Computed values

hydroxylated β-Ga2O3(010), with 5.8 terminal OH and 5.8 bridging OH per nm², reaction O-Sn(iPr)(NMe2)2* + H2O → O-Sn(iPr)(NMe2)(OH)* + HNMe2 (co-reactant's ligand exchange; following O-H* + Sn(iPr)(NMe2)3 → O-Sn(iPr)(NMe2)2* + HNMe2; the grafted Sn is bonded to one O and two OH of the surface), 1.37 nm² cell; r2SCAN+rVV10 (remark: the reference surface relaxed to a lower form); Bader charge of the reacting Sn atom at the transition state 2.07 e; Bader charge of the reacting N atom at the transition state -1.21 e